A Cl atom (bonded to Mo, and to Ru of the surface) of intact adsorbed MoOCl4 on clean RuAl(110) slab (adsorbed at an areal density of 1.00/nm²) was studied in r2SCAN+rVV10 (remark: at best metastable, as a reacted form is lower), where its bond length Cl-Mo equals 2.49 Å, its bond length Cl-Ru (to the surface) equals 2.43 Å and its height above the adsorbate-free surface's top heavy atom equals 2.4 Å.
Within r2SCAN+rVV10, a Cl atom (in Cl2MoO2; bonded to Mo; one of 2 alike) of reacted MoO2Cl2 (turned into Cl3MoO2 (with Cl from the slab, on Si)) on dimerized Si(100) (2×1) with a monolayer of Cl, one on each dimer atom (adsorbed at an areal density of 0.85/nm²) (remark: other products may be lower) is found to have a bond length Cl-Mo of 2.29 Å and a height above the adsorbate-free surface's top heavy atom of 2.3 Å.
Within r2SCAN+rVV10, a Cl atom (in Cl3MoO; bonded to Mo, and to 3 W of the surface) of the adsorbed product of the step MoOCl4 → MoOCl3* + Cl* on clean (110) surface of tungsten (adsorbed at an areal density of 0.88/nm²) (remark: not fully relaxed in its magnetic state; the product may have lower forms) is found to have a bond length Cl-Mo of 2.56 Å, a shortest bond length Cl-W (to the surface) of 2.53 Å, a longest bond length Cl-W (to the surface) of 2.89 Å and a height above the adsorbate-free surface's top heavy atom of 2.1 Å.
Within r2SCAN+rVV10, a Cl atom (in ClMoO2; bonded to Mo, and to Zn of the surface) of the adsorbed product of the step MoO2Cl2 → MoO2Cl* + Cl* on wurtzite (B4) ZnO with a bare (10-10) surface (adsorbed at an areal density of 0.75/nm²) (remark: the product may have lower forms) is found to have a bond length Cl-Mo of 2.46 Å, a bond length Cl-Zn (to the surface) of 2.35 Å and a height above the adsorbate-free surface's top heavy atom of 2.0 Å.
A Cl atom (bonded to Mo, and to 2 Ru of the surface; one of 2 alike) of intact adsorbed MoO2Cl2 on clean (0001) surface of ruthenium (adsorbed at an areal density of 0.99/nm²) was studied in r2SCAN+rVV10 (remark: partly dissociated, with a bond stretched by over 18%; at best metastable, as a reacted form is lower), where its bond length Cl-Mo equals 2.70 Å, its shortest bond length Cl-Ru (to the surface) equals 2.53 Å, its longest bond length Cl-Ru (to the surface) equals 2.59 Å and its height above the adsorbate-free surface's top heavy atom equals 2.2 Å.
A Cl atom (bonded to Mo) of intact adsorbed MoCl5 on clean TiN(100) slab (adsorbed at an areal density of 0.86/nm²) was studied in r2SCAN+rVV10 (remark: may be in another magnetic state), where its bond length Cl-Mo equals 2.34 Å and its height above the adsorbate-free surface's top heavy atom equals 4.6 Å.
A Cl atom (in Cl3MoO; bonded to Mo, and to 3 Mo of the surface) of the adsorbed product of the step MoOCl4 → MoOCl3* + Cl* on clean (110) surface of molybdenum (adsorbed at an areal density of 0.89/nm²) was studied in r2SCAN+rVV10 (remark: the product may have lower forms), where its bond length Cl-Mo equals 2.54 Å, its shortest bond length Cl-Mo (to the surface) equals 2.56 Å, its longest bond length Cl-Mo (to the surface) equals 2.94 Å and its height above the adsorbate-free surface's top heavy atom equals 2.2 Å.
A Cl atom (bonded to Mo, and to Hf of the surface) of intact adsorbed MoO2Cl2 on hydroxylated monoclinic HfO2(-111), with 2.3 terminal OH and 2.3 bridging OH per nm² (coverage 0.76 per nm²) was studied in r2SCAN+rVV10, where its bond length Cl-Mo equals 2.53 Å, its bond length Cl-Hf (to the surface) equals 2.63 Å and its height above the adsorbate-free surface's top heavy atom equals 0.8 Å.